{"formula": "N at the Σ13 (510)[001] symmetric tilt grain boundary in fcc Cu", "case": "interstitial, 1.02 solute atoms per nm²", "xc": "LAK + Landauer transport", "remark": "the same calculation in r2SCAN missed its lab check on pure metals' clean boundaries; may not be converged", "change in specific resistance relative to the clean grain boundary [fΩ m²]": 0.155, "resistance–area product (RA) [fΩ m²]": 0.270, "mean probability of electron backscattering at the interface [%]": 23.3, "areal Landauer conductance [×10¹⁵ S/m²]": 0.8632}
{"formula": "Mo-on-Al substitutional defect at a CsCl-type RuAl Σ5 (210)[001] symmetric tilt CSL boundary", "case": "segregant areal density 2.51 nm^-2", "xc": "LAK + Landauer transport", "remark": "the same calculation in r2SCAN missed its lab check on pure metals' clean boundaries; the solute hardly binds there; the solute's site lies off the boundary plane; may not be converged", "change in specific resistance relative to the clean grain boundary [fΩ m²]": 0.53, "resistance–area product (RA) [fΩ m²]": 2.48, "mean probability of electron backscattering at the interface [%]": 76.8, "areal Landauer conductance [×10¹⁵ S/m²]": 0.3093}
{"formula": "F at the Σ7(321)[1̄11] symmetric tilt GB in fcc Ir", "case": "substitutional solute on the Ir site, 3.62 atoms nm⁻²", "xc": "r2SCAN + Landauer transport", "remark": "this method missed its lab check on pure metals' clean boundaries; the solute changed the boundary's structure; may not be converged", "change in specific resistance relative to the clean grain boundary [fΩ m²]": 0.119, "resistance–area product (RA) [fΩ m²]": 0.874, "mean probability of electron backscattering at the interface [%]": 63.7, "areal Landauer conductance [×10¹⁵ S/m²]": 0.7283}
{"formula": "Cl at the Σ11(113)[11̄0] STGB in bcc W", "case": "solute in interstitial positions, 3.0 per nm² of boundary area", "xc": "r2SCAN + Landauer transport", "remark": "this method missed its lab check on pure metals' clean boundaries; the solute changed the boundary's structure; the functionals differ widely on the added resistance; may not be converged", "change in specific resistance relative to the clean grain boundary [fΩ m²]": 0.54, "resistance–area product (RA) [fΩ m²]": 1.88, "mean probability of electron backscattering at the interface [%]": 61.7, "areal Landauer conductance [×10¹⁵ S/m²]": 0.3280}